Simulation summary

Formula & Symmetry & Theory & Rigidity modulus [GPa] & Young's modulus (Y) [GPa] \\
\hline
monoclinic KNaNi$_{2}$O$_{4}$ & C2/m & r2SCAN+U & 73 & 180 \\